1. Sc$_{2}$AgP$_{2}$O (#12): DFT-HSE06 density of states within about 0.4 eV of the Fermi level 0.047 states/eV per atom
2. CoNi$_{7}$ (#65): r2SCAN+rVV10 density of states within about 0.4 eV of the Fermi level 1.166 states/eV per atom
3. Ga$_{6}$N$_{2}$P$_{2}$BiSb (#1): DFT-HSE06 density of states within about 0.4 eV of the Fermi level 0.098 states/eV per atom, highest zone-centre vibration of the computed cell 589.4 cm⁻¹, energy of mixing from Ga3NPSb and Ga3NPBi in the Cm structure 2.801 meV/atom
4. InGaP$_{2}$ (#12): DFT (LDA) density of states within about 0.4 eV of the Fermi level 0.481 states/eV per atom